Computed values

Calculations on the 193Ir Mössbauer spectrum of Ir2NbGa [I4/mmm] with r²SCAN yield an isomer shift (IS) at the Ir site relative to Ir metal of 0.06 mm/s.
Calculations on CsGeB3O7 [Pna21] with r²SCAN yield a mean Bader atomic volume of cesium of 37.1 Å3, a mean Bader atomic volume of germanium of 7.6 Å3, a mean Bader atomic volume of boron of 1.5 Å3 and a mean Bader atomic volume of oxygen of 16.4 Å3.
With r²SCAN, we obtain for Hf5Mn4Cu [P4/mmm, #123] a ρλ along the worst axis of 46.3 ×10⁻¹⁶ Ω m².
Calculations on NaSc(HPO4)2 [Cc, #9] with r2SCAN shifted to the HSE06 gap yield a n(0) of 1.58, a high-frequency dielectric constant of 2.50, a 589 nm refractive index of 1.60, a long-wavelength refractive-index anisotropy of 0.019, a birefringence at 589 nm of 0.020 and an Abbe number (νd) of 66.
With r2SCAN+rVV10, we obtain for CsPt2Te3 [R-3m, #166] a convex hull distance ΔE_hull of 0.0 meV/atom, a cohesive energy of 4.10 eV atom⁻¹, a theoretical density of 7.72 g/cm3 and a DFT+SOC formation energy of -0.646 eV atom⁻¹.
Calculations on Co2OF3 [Cmcm] with r2SCAN+U yield an effective density of states in the valence band at 300 K of 6.1e+20 per cm³, a ΔE to next VB (same spin) of 0.00 eV and an absolute VBM↑–VBM↓ separation of 0.12 eV.
Calculations on BaP3NO11 [P21/c, #14] with r²SCAN yield a number of electrons in occupied 2p states per O atom of 4.9 and an oxygen 2p band centre (filled states only, valence band top at zero) of -2.93 eV.
With r²SCAN, we obtain for KTiS2 [R3m, #160] an EFG Vzz (K) of -4.02 ×10²¹ V/m², an asymmetry parameter η of the K EFG tensor of 0.00, an unsigned quadrupole coupling constant (QCC) of K of 5.87 MHz, a K NQR frequency ν_NQR (highest line) of 2.93 MHz, an EFG Vzz (Ti) of -1.10 ×10²¹ V/m² and an asymmetry parameter η of the Ti EFG tensor of 0.00.